bare (1̄11) surface of monoclinic ZrO₂, F atom (bonded to Si; F-Si 1.58 Å) of intact adsorbed SiF4, coverage 0.75 per nm²
functional: PBEsol ΔSCF on r2SCAN+rVV10 geometries
remark: not checked against measurements; at best metastable, as a reacted form is lower
F 1s binding energy shift relative to F bonded to Si in gas-phase SiF₄: -3.16 eV

a-Ga-Zn-O (cation ratio Ga:Zn = 1:2), Ga atom (bonded to 4 O; 3.89 Å from the defect) at interstitial H (charge -1; as H on metal; nearest metals Zn at 1.7 Å, Zn at 1.8 Å, Zn at 1.9 Å, Zn at 2.6 Å and Zn at 3.3 Å)
functional: HSE06 on r2SCAN geometries
remark: such values missed their lab check; a learned potential made the glass; usually not the lowest form at this charge; the sign means little, as η is near 1
C_Q (e²qQ/h) of ⁷¹Ga: 12.2 MHz

amorphous In-Ga oxide (In:Ga = 2:1), In atom (bonded to 5 O; 3.58 Å from the defect) at an O vacancy holding two H (charge +2; as one H on metal and a hydroxyl; the missing O was bonded to 4 In; nearest metals In at 2.1 Å, In at 2.2 Å, In at 2.5 Å, In at 2.6 Å and Ga at 3.6 Å)
functional: r2SCAN
remark: such values missed their lab check, which had only other elements; a learned potential made the glass
¹¹⁵In NQCC (C_Q): 183 MHz
quadrupolar asymmetry parameter η_Q: 0.78

2H-aluminium nitride, complex formed by a gallium dopant on an aluminum site and the nitrogen self-interstitial (Ga(Al)–Nᵢ), charge -3, C1 but nearly Cs symmetry
functional: HSE06 at r2SCAN's lattice
length of the shortest N–Al bond at the defect center: 1.785 Å

amorphous phase of In-Ga-Zn-O with 1:4:1 cation stoichiometry, O atom (bonded to 2 Ga and 1 Zn at 1.83 to 1.96 Å), defect-free, quenched sample 4
functional: r2SCAN
remark: such values missed their lab check; a learned potential made the glass
oxygen-17 quadrupolar coupling C_Q: 4.23 MHz
quadrupolar asymmetry parameter η_Q: 0.86

cubic zinc-blende GaN with 16.7% of the cations substituted by Ca and 16.7% by Sn, stress-free, one quasi-random Ga32Ca8Sn8N48 cell
functional: r2SCAN+rVV10
remark: not checked against measurements
energy referenced to the wurtzite polymorph: 24.5 meV per formula unit

Co [Fm-3m], adsorbed atomic O on the (111) surface, unreconstructed, with the B step (close-packed, with a triangular microfacet), on the vicinal (332) surface with terraces 11.3 Å wide, one O per 7.3 Å of step, with O at the step, in an fcc hollow, bonded to 2 Co of the step's edge and 1 Co of the terrace
functional: RPBE on rescaled PBEsol geometries
remark: not checked against measurements
energy relative to the most stable terrace site: -0.27 eV

4H-carborundum, complex formed by a phosphorus dopant on a silicon site and interstitial fluorine (P(Si)–Fᵢ), 4H polytype, charge +1, spin 1/2, on the quasi-cubic site of Si, about C1 symmetry
functional: r2SCAN on HSE06 geometries
remark: this charge is never the stable one
total spin-up minus spin-down population of the C atoms: 0.84 electrons
total spin-up minus spin-down population of the F atoms: 0.09 electrons
total spin-up minus spin-down population of the P atoms: 0.01 electrons
total spin-up minus spin-down population of the Si atoms: 0.06 electrons